InAl3P4 in P-43m, B on P's site, an ordered alloy by r²SCAN => Q_Bader(B), q = +1 -1.50 e, Q_Bader(B), q = -1 -2.25 e, Q_Bader(B), q = -2 -2.47 e